Computed values

- SnNpRb2Se4 [P2/m], 237Np Mössbauer spectrum: r2SCAN+rVV10 isomer shift (IS) at the Np site relative to NpAl2 3 mm/s
- Ba3P3O10Br [P212121]: DFT (r2SCAN) electron m* (∥ a) 0.48 m0, m_e* along c 0.49 m0, electron m* (∥ b) 0.53 m0
- Fe5V4Nb [P4/mmm]: DFT (r2SCAN) mean imaginary part of the interband dielectric function from 800 to 2500 nm 38
- Sc4CoPt [C2/c]: DFT (r2SCAN) g(E_F) 0.80 per eV per atom
- Ca3MgTe4 [P4/mmm]: r2SCAN+rVV10 closest Mg–Te contact distance 3.00 Å, closest Ca–Te contact distance 3.07 Å
- HfCsPS5 [P-1]: r2SCAN + spin-orbit coupling hole-band spin splitting 0.00 meV, valence-band spin-splitting coefficient α 0.00 eV Å, spin-splitting energy ΔE (CB) 0.00 meV, spin-splitting coefficient α_CB 0.00 eV Å
- Ga2NiSm [Cmmm]: DFT (r2SCAN) number of electrons in occupied 5d states per Sm atom 2.1, mean energy of the filled samarium 5d states measured from the Fermi level -2.23 eV, number of electrons in occupied 3d states per Ni atom 8.8, mean energy of the filled nickel 3d states measured from the Fermi level -1.99 eV, number of electrons in occupied 4s states per Ga atom 1.1, mean energy of the filled gallium 4s states measured from the Fermi level -6.64 eV
- K6CaI8 [Fm-3m]: r2SCAN + spin-orbit coupling hole-band spin splitting 0.00 meV, valence-band spin-splitting coefficient α 0.00 eV Å, spin-splitting energy ΔE (CB) 0.00 meV, spin-splitting coefficient α_CB 0.00 eV Å
- Fe10W2Y [Immm]: DFT (r2SCAN) electronic density of states N(E_F) with SO coupling 0.52 per eV per atom, cohesive energy with SOC 4.94 eV/atom
- Al2Cu2Ba [I4/mmm]: DFT (r2SCAN) 5d-projected local density of states at the Fermi level per eV per barium atom 0.59, 3d-projected local density of states at the Fermi level per eV per copper atom 0.089, 3p-projected local density of states at the Fermi level per eV per aluminum atom 0.60
- MgCo2Ga [P4/mmm]: DFT (r2SCAN) reflectivity for light of wavelength 450 nm 52 %, reflectivity for light of wavelength 550 nm 52 %, reflectivity for light of wavelength 633 nm 52 %, reflectivity for light of wavelength 650 nm 52 %
- Sn4TeS3 [Pmn21]: r2SCAN+rVV10 computed E_g 0.55 eV
- NaCu2MnCl6 [C2/c]: r2SCAN+U closest Cu–Cl contact distance 2.27 Å, closest Mn–Cl contact distance 2.45 Å, closest Na–Cl contact distance 2.73 Å
- Na2GeSe3 [P21/c]: r2SCAN+rVV10 shifted to the HSE06 gap n(589 nm, E ⊥ ab) 2.42, refractive index n_b at 589 nm 2.47, n (E ∥ a, λ = 589 nm) 2.50
- AgSb2TeS3 [R-3m]: r2SCAN+rVV10 interband ε_2 at 3 eV 15, interband ε_2 at 5 eV 8.9
- Al3GaZr3 [C2/m]: DFT (r2SCAN) g(E_F) 0.44 per eV per atom